Calculated properties

TMS-functionalized α-cristobalite SiO2(101) with 2.4 O-TMS and 2.4 OH per nm², O atom (in O4Ru; bonded to Ru, and to C of the surface) of reacted RuO4 (turned into CH3O4Ru (with CH3 from the slab, on Si)), surface concentration Γ = 0.61 nm⁻²
functional: PBEsol ΔSCF on r2SCAN+rVV10 geometries
remark: its lab check passed, but had no case like this; one of several forms of this termination; other products may be lower; less sure, as electrons probably drifted into a level that the hole pulls down
core-level O 1s binding energy (from the vacuum level of the adsorbate-free surface, calibrated to one measured line): 537.50 eV
core-level O 1s binding-energy shift (relative to the substrate's own line): 0.28 eV

amorphous In-Ga-Zn oxide (In:Ga:Zn = 1:3:2), O atom (neighbours Ga at 1.84 Å (which has 4 O), Zn at 1.90 Å (3 O), Zn at 2.13 Å (4 O), In at 2.37 Å (6 O); 3.01 Å from the defect) at an O vacancy (charge +2; the missing O was bonded to 1 In, 1 Ga and 1 Zn; nearest metals Zn at 2.4 Å, In at 2.9 Å, Ga at 3.2 Å, Ga at 3.3 Å and Ga at 3.4 Å)
functional: HSE06 on r2SCAN geometries
remark: such values missed their lab check; a learned potential made the glass
quadrupole coupling C_Q of ¹⁷O: -4.01 MHz
field-gradient asymmetry η: 0.67

β-Si3N4 (P63/m), As on N's site, 6h N site, charge +2, As relaxed off the site, like an interstitial beside a vacancy
functional: HSE06
on-site force constant of As (softest direction): 9.8 eV/Å²
on-site force constant of As (intermediate direction): 9.9 eV/Å²
on-site force constant of As (stiffest direction): 17.0 eV/Å²

H at an interstitial site in amorphous In-Ga-Zn oxide (In:Ga:Zn = 2:3:1 at. ratio)
functional: HSE06
remark: a learned potential made the glass; not checked against measurements; only 13 of 32 sites gave a value; in r2SCAN it would probably ionise first at some sites; a larger cell would probably lower r2SCAN's barrier at some sites
standard deviation over sites of the lowest single-hop barrier (charge -1, from H on metal to a hydroxyl): 0.36 eV

WF6 on pristine TiN(111) with an outermost Ti layer, adsorbed as the whole molecule, 1.08 per square nanometre
functional: r2SCAN+rVV10
remark: partly dissociated, with a bond stretched by over 18%; the slab's magnetism is unchecked; the slab's magnetism is probably much exaggerated; at best metastable, as a reacted form is lower in r2SCAN+rVV10
net Bader charge on the adsorbate: -1.79 e
work function change on adsorption: 0.50 eV
magnitude of the adsorbate's Hirshfeld spin moment: 2.08 μB

Zr2InN MAX phase, r2SCAN-relaxed structure
functional: HSE06
product ρλ of resistivity and mean free path (constant mean free path, along a): 19.6 ×10⁻¹⁶ Ω m²
product ρλ of resistivity and mean free path (constant mean free path, along c): 16.2 ×10⁻¹⁶ Ω m²
product ρλ of resistivity and mean free path (constant mean free path, from the conductivity's mean over directions): 18.3 ×10⁻¹⁶ Ω m²

heavily cerium-doped β-Ga2O3 (C2/m) with dopants occupying 8.33% of the gallium sites (3.2×10²¹ atoms/cm³), ordered neutral dopants, site CN = 6 (O neighbors), undoped-host lattice (r2SCAN), w/o SOC
functional: r2SCAN
remark: not checked against measurements; dopant states pin the Fermi level, so the carrier count is an estimate
mean energy of the minority-spin Ce f level in the conduction band (above the valence band edge): 5.88 eV
bottom of the minority-spin Ce f level in the conduction band (above the valence band edge): 5.45 eV
top of the minority-spin Ce f level in the conduction band (above the valence band edge): 6.85 eV
filling of the minority-spin Ce f level in the conduction band: 0.0 %
share on Ce of the minority-spin Ce f level in the conduction band: 86 %

initial complex formed between TiCl4 and H2O2 in the gas phase before protolytic cleavage to Ti(OOH)Cl3 and HCl, total electron spin 0
functional: ωB97X-D3(BJ)
H-Cl distance (bond that the reaction forms): 2.30 Å
H-Cl Mayer bond order (bond that the reaction forms): 0.07

CH/Ir(111), slab area 1.03 × 10⁻¹⁴ cm² per cell
functional: rev-vdW-DF2
work function (7.8 per nm²): 4.19 eV
mean Bader charge per adsorbate (7.8 per nm²): -0.30 e
work function (9.7 per nm²): 3.87 eV
mean Bader charge per adsorbate (9.7 per nm²): -0.30 e
work function (11.6 per nm²): 3.60 eV
mean Bader charge per adsorbate (11.6 per nm²): -0.30 e

chlorinated α-Al2O3(0001), with 5.1 terminal Cl and 5.1 bridging OH per nm², etch step *AlCl + *OH + HCl(g) → *AlCl-Cl + H2O(g) (HCl turning OH into H2O), periodic surface cell, 1.37 nm² in area
functional: r2SCAN+rVV10
zero-point correction to the activation barrier (from the adsorbed state): -0.02 eV
zero-point correction to the transition-state energy (relative to the separated reactants): 0.01 eV
zero-point correction to the adsorption energy before reaction: 0.04 eV
zero-point correction to the reaction energy (from the separated reactants to the separated products): 0.02 eV

ZnI2* dissociation to ZnI* + I* at the (110) surface of molybdenum
functional: optB88-vdW//rev-vdW-DF2
remark: this method puts whole depositions too far uphill; a bond is so stretched that an adsorbate may be little more than its pieces
reaction energy (each species adsorbed separately): -0.41 eV

borophosphosilicate glass with three B and two P to 14 Si (modelled as Si28B6P4O75), one Ar atom, at one cell's bottleneck, in a ring of 5 Si, 1 B, 1 P and 7 O atoms, centred 2.04 Å from the nearest atom of the undisturbed glass, closest contact Ar to O 2.60 Å
functional: rev-vdW-DF2 on r2SCAN+rVV10 geometries
remark: not checked against measurements; the glass is a bond-switching model
barrier to permeation (highest point of the easiest path through the glass, relative to the free gas): 1.08 eV
barrier to diffusion (highest point of the easiest path through the glass, relative to the lowest site): 1.23 eV

IGZO (P2/m), Zr atom occupying a Ga lattice site, net charge +1, row-wise ordering of Ga and Zn atoms
functional: r2SCAN
Bader charge of O (mean over 4 atoms 2.0 Å from the defect's centre): -1.31 e
Bader charge of O (one atom 2.2 Å from the defect's centre): -1.34 e
Bader charge of Ga (one atom 3.2 Å from the defect's centre): 1.91 e
Bader charge of Zn (mean over 2 atoms 3.3 Å from the defect's centre): 1.32 e
Bader charge of Ga (mean over 2 atoms 3.4 Å from the defect's centre): 1.93 e
Bader charge of Zn (mean over 4 atoms 3.4 Å from the defect's centre): 1.33 e

amorphous InGaZnO_x (In/Ga/Zn molar ratio 1/1/2), O atom (bonded to 1 In, 1 Ga and 1 Zn; 2.96 Å from the defect) at an O vacancy holding one H (charge -1; as H on metal; the missing O was bonded to 2 Ga and 1 Zn; nearest metals Ga at 1.6 Å, Zn at 2.0 Å, In at 3.0 Å, Zn at 3.2 Å and Zn at 3.4 Å)
functional: HSE06 on r2SCAN geometries
remark: such values missed their lab check; a learned potential made the glass; it may ionize in a larger cell; metals trap two of the electrons, and in HSE06 such forms are almost never as stable as charge +1; includes a lasting rearrangement of the glass
quadrupole coupling C_Q of ¹⁷O: 5.14 MHz

C5H8O2 in water, singlet, protonated at C; ligand, in any protonation state: acetylacetonate
functional: ωB97M-V/SMD//B3LYP-D4 with no outer waters
HOMO energy: -9.901 eV
LUMO energy (may be a diffuse state): 1.082 eV
continuum solvation energy: -44.2 kJ/mol
dipole moment: 7.40 D

amorphous HfO2 film with TiN(001) top and bottom electrodes and 5.2 × 10¹⁴ cm⁻² of extra oxygen, added Al atom (bonded to 5 O at 1.76 to 1.92 Å; 3.1 Å into the amorphous HfO2 from the electrode's outer plane) at Al on Hf's site (3.1 Å into the amorphous HfO2 from the electrode's outer plane) in a stack
functional: r2SCAN ΔSCF
remark: atoms' shifts narrowly missed their lab check; one small model of the interface; the stack has a lower, rebuilt form; includes a wider rearrangement of the stack; the oxide's binding energies are probably too high
core-level Al 2p binding energy (from the Fermi level, calibrated to one measured line): 73.95 eV